1. CsLuO2 (P63/mmc): r²SCAN calculated bandgap energy 3.02 eV